DFT results

formula; system; functional; remark; result
reaction Rh(CH2CHCHCH2)(Cp)* + O* → Rh(CH2CHCCH2)(Cp)* + OH* on Rh(111); -; harmonic transition-state theory on rev-vdW-DF2; "this method missed its lab check on barriers; an adsorbate's ring lies on the surface, and has nearly left its metal"; "log10 of the forward rate constant in s⁻¹ (200 °C, per site at unit coverages) -2.5; log10 of the forward rate constant in s⁻¹ (300 °C, per site at unit coverages) 0.1; log10 of the forward rate constant in s⁻¹ (400 °C, per site at unit coverages) 1.9"
the reaction (CH3)2NNH2* → CH3N(CH2)NH2* + H* on Ru(0001) precovered with 1.3 hfac per nm²; 1.59 nm² cell, hfac: hexafluoroacetylacetonate; harmonic transition-state theory on RPBE//rev-vdW-DF2; may be too fast, as any rise to the separated fragments isn't counted; "log10 of the forward rate constant in s⁻¹ (200 °C) 6.9; log10 of the forward rate constant in s⁻¹ (300 °C) 8.0; log10 of the forward rate constant in s⁻¹ (400 °C) 8.7"